Within hybrid DFT (HSE06), Ag3Cu4 in I4/mmm is found to have a density of states within about 0.4 eV of the Fermi level of 0.233 states/eV per atom. Within DFT (r2SCAN), the (110) surface of CdZnS2 in Pmc21 (3.4 Å film) is found to have an electron affinity of 3.30 eV. F8LuSrY in C2 was studied in DFT (r2SCAN) (remark: doubtful), where its hole mass (harmonic mean over directions) equals 4.976 m_e. Within rev-vdW-DF2, a neutral Nb-on-W antisite (next to 2 Nb, 2 Ta and 4 W) in Ta3Nb2W5 in P2/m (40-atom cell) is found to have a density of states within about 0.4 eV of the Fermi level of 0.789 states/eV per atom. A neutral Ni monovacancy (site 1 of 2) in HfNi6Ta in P-6m2 (relative to the pure elements, supercell of 24 atoms) was studied in r2SCAN-L (remark: doubtful: it includes the strain energy of another functional's geometry), where its formation energy equals 1.65 eV. Pb4CdSTe4 in R-3m was studied in DFT (PBEsol) (remark: without LO-TO splitting), where its highest zone-center phonon frequency equals 185 cm⁻¹. A neutral Au vacancy (site 2 of 2) in AuI in C2/m (32-atom cell, I-rich) was studied in rev-vdW-DF2 (remark: doubtful: it includes the strain energy of another functional's geometry), where its formation energy equals -0.37 eV. Zr substituting for Ti (site 2 of 2) in C4TaTi4V3 in R3m (1/8 substitution) was studied in HSEsol, where its density of states within about 0.4 eV of the Fermi level equals 0.499 states/eV per atom. Within r2SCAN+D3(BJ), a freestanding sheet of thiodithiazyl dichloride in P2_1 (2 monolayers) (remark: doubtful) is found to have an ionization potential of 5.99 eV. Within PET-OMat-S+D3(BJ) (machine-learned potential), the (100) surface of KAuBr3 in C2/m (16.2 Å film) is found to have a surface energy of 0.24 J/m². CoCuCrS4 in P222 was studied in vdW-DF-C09, where its net magnetic moment equals 0.23 μB per atom. Within DFT (PBEsol), a neutral Sb monovacancy (next to 2 Se and 4 Te) in a sheet of Sb2SeTe2 (20-atom host supercell) is found to have a calculated widest gap near the Fermi level of 0.236 eV and a calculated gap between filled and empty levels of 0.000 eV. A (100)-oriented surface of AgBaFS in P4/nmm (4.2 Å thick film) was studied in HISS, where its electron affinity equals 2.51 eV. CoLaSb2 in P4/nmm was studied in r2SCAN+rVV10 (remark: doubtful: it includes the strain energy of another functional's geometry), where its formation energy equals -0.74 eV per atom. Within DFT (PBEsol), Nb substituting for Rh in Co3Rh in Pm-3m (1/8 substitution) is found to have a lattice constant a of 3.572 Å, a mean distance from the doped site to its 12 nearest neighbours of 2.548 Å and a change in volume per atom of 0.245 %. Ru substituting for Cd in zinc-blende cadmium selenide (1/16 substitution) was studied in hybrid DFT (HSE06), where its net spin moment of the cell equals 2 μB and its largest spin moment on one atom equals 1.523 μB.